First-principles data

Crystal, Symmetry, Functional, Mean atomic volume [A^3/atom]
Cs1 Ge1 Rh1, "P4/nmm, #129", r2SCAN+rVV10, 35.2